Crystal & Space group & Method & ∂Eg/∂p [meV/GPa] & Computed band gap volume deformation potential [eV] & Computed direct-gap volume deformation potential aV [eV] & Bulk modulus (K) [GPa] \\
\hline
C2H3KN8O2 & P-1, triclinic & r2SCAN+rVV10 & -9.9 & 0.22 & 0.22 & 21.8 \\